Computed values

Compound  Symmetry  Method  Result
Cd2ZnTe3  No. 119  LDA+U  shear modulus (Hill average) 17.91 GPa; Young's modulus (Hill average) 47.87 GPa; elastic constant C11 76.82 GPa; elastic constant C12 27.76 GPa; elastic constant C13 41.58 GPa
In3GaN4  No. 156  DFT (r2SCAN)  elastic constant C33 274.0 GPa; elastic constant C44 54.22 GPa; Poisson's ratio (Hill average) 0.315; Vickers hardness (empirical estimate) 9.498 GPa; longitudinal speed of sound in a polycrystal 5.889 km/s; transverse speed of sound in a polycrystal 3.061 km/s